{"compound": "Au6Mg5Y", "space_group": "P2/m", "method": "DFT (r2SCAN)", "real relative permittivity (n² − k²) at 633 nm": -23, "Im(ε) at 633 nm": 13}
{"compound": "IrNi2Sr", "space_group": "R-3m", "method": "DFT (r2SCAN)", "remark": "metallic, and in good metals electrons carry most of the heat", "B/G ratio": 2.47, "compressional wave velocity [km s⁻¹]": 4.15, "transverse elastic wave velocity vt [km s⁻¹]": 2.13, "mean sound velocity vm [km s⁻¹]": 2.38, "TD [K]": 264, "lower limit of lattice thermal conductivity [W m⁻¹ K⁻¹]": 0.65}
{"compound": "AlCu2Y5", "space_group": "I4/mcm", "method": "DFT (r2SCAN)", "total magnetic moment per atom [μB/atom]": 0.12}
{"compound": "ZrScCS", "space_group": "P6_3mc", "method": "DFT (r2SCAN)", "compression modulus [GPa]": 153}
{"compound": "PdTaSe5", "space_group": "Cmcm", "method": "r2SCAN+rVV10", "DOS at the Fermi level [per eV per atom]": 0.21}
{"compound": "Ga2PdRh4Sc", "space_group": "P4/mmm", "method": "DFT (r2SCAN)", "DOS at the Fermi level [per eV per atom]": 0.75}
{"compound": "W2CoLa2Sr2O12", "space_group": "R-3m", "method": "r2SCAN+U", "total magnetic moment per atom [μB/atom]": 0.16}
{"compound": "Na3Cm2(BO3)3", "space_group": "Amm2", "method": "DFT (r2SCAN)", "E above hull [meV per atom]": 0.0, "cohesive energy of the solid [eV/atom]": 6.02, "crystal density [g/cm³]": 6.11, "net magnetic moment [μB per formula unit]": 0.00, "formation energy per atom including spin-orbit coupling [eV/atom]": -2.777}
{"compound": "Th2FeS5", "space_group": "C2/c", "method": "DFT (r2SCAN)", "largest sphere-integrated spin magnetic moment [μB]": 3.39, "avg. spin splitting (VBM − 1 eV to VBM) [eV]": 0.064, "mean spin-splitting energy over the first 1 eV of the unoccupied bands [eV]": 0.040, "energy difference E_non-AM − EAM between the most stable non-altermagnetic and altermagnetic orders [meV per magnetic atom]": 4.1}
{"compound": "Nb3PdAu", "space_group": "I4mm", "method": "DFT (r2SCAN)", "volume-specific absorption cross-section σ_abs/V of a small sphere in H₂O (400–700 nm) [μm²/μm³]": 10, "volume-specific absorption cross-section σ_abs/V of a small sphere in H₂O (700–1350 nm) [μm²/μm³]": 4.0}
{"compound": "C12H14O4S3", "space_group": "P-1", "method": "r2SCAN+rVV10", "n(S 3p) per atom summed over filled states": 2.4, "occupied S 3p band center relative to the valence band maximum [eV]": -5.36}
{"compound": "Sn2AgLa2", "space_group": "C2/m", "method": "DFT (r2SCAN)", "total magnetic moment per atom [μB/atom]": 0.00}
{"compound": "Zr4GaAlC2", "space_group": "P-6m2", "method": "DFT (r2SCAN)", "volume-specific absorption cross-section σ_abs/V of a small sphere in H₂O (400–700 nm) [μm²/μm³]": 15, "volume-specific absorption cross-section σ_abs/V of a small sphere in H₂O (700–1350 nm) [μm²/μm³]": 6.0}
{"compound": "ZrLiRbTe3", "space_group": "P2_1/m", "method": "hybrid DFT (HSE06)", "theoretical min. direct gap [eV]": 0.95, "theoretical energy gap including spin-orbit interaction [eV]": 0.68, "theoretical direct gap Eg,dir with spin-orbit coupling included [eV]": 0.68}
{"compound": "Na2MnGa2O6", "space_group": "C2/m", "method": "r2SCAN+U", "electric field gradient Vzz at Na [×10²¹ V/m²]": -1.25, "EFG asymmetry parameter η at the Na site": 0.05, "size of the Na NMR quadrupolar coupling CQ [MHz]": 3.13, "maximum sodium nuclear quadrupole resonance (NQR) frequency [MHz]": 1.57, "electric field gradient Vzz at Mn [×10²¹ V/m²]": 1.33, "EFG asymmetry parameter η at the Mn site": 0.95}
{"compound": "Sn3PtBa2", "space_group": "Pmm2", "method": "DFT (r2SCAN)", "reflectivity (450 nm) [%]": 45, "reflectivity (550 nm) [%]": 47, "reflectivity (633 nm) [%]": 44, "reflectivity (650 nm) [%]": 44}